formula  space group  system  method  V/N [Å³/atom]
tetragonal Hf6Ga2C  #123  -  HSE06  19
hexagonal Sr2CaI6  #189  -  LDA  34
monoclinic CoRu3  #12  -  r²SCAN  13
rhombohedral ZnSiAs2  #160  at 3 GPa  PBEsol  21